As incorporated at one Si lattice site in the uppermost plane of the Si-terminated (111) facet of C54 TiSi2, axes a < b < c
functional: rev-vdW-DF2
remark: the clean surface is partly reconstructed
vertical position of As above the clean surface's outermost atoms: 0.20 angstrom
off-site displacement of As: 0.39 angstrom
distance between As and the closest Si atom: 2.55 angstrom
distance between As and the closest Ti atom: 2.57 angstrom
As Bader charge: -0.70 e
maximum host-atom displacement Δr_max: 0.17 angstrom